Simulation summary

Crystal & Space group & Functional & Result \\
\hline
Rh3Ni3Cu & Cm & HSE06 & density of states within about 0.2 eV of the Fermi level 0.491 states/eV per atom; spin polarisation near the Fermi level -31.31 %; largest spin moment on one atom 1.166 μB \\
Ca$_2$TaHfO$_6$ & #146 & AM05 & density of states within about 0.2 eV of the Fermi level 0.301 states/eV per atom \\
Au$_3$Cu$_2$ & #164 & HSE06 & density of states within about 0.2 eV of the Fermi level 0.232 states/eV per atom \\
Ta$_5$RuGe$_2$ & #115 & HSE06 & density of states within about 0.2 eV of the Fermi level 0.313 states/eV per atom \\